DFT results

Within r2SCAN+rVV10, an inhibitor layer of CF3C2H4SH (bound by CF3C2H4SH → C3H4SF3* + ½ H2) on bare Ru(0001) slab (surface cell area 1.57 nm², 0.6 molecules nm⁻²) is found to have a mean length of the S-Ru bonds to the surface of 2.29 Å, a mean Bader charge of a molecule's largest adsorbed fragment of -0.29 e and a change in the cell's dipole moment from the uninhibited surface (positive if its positive end points outward) of 0.05 e Å.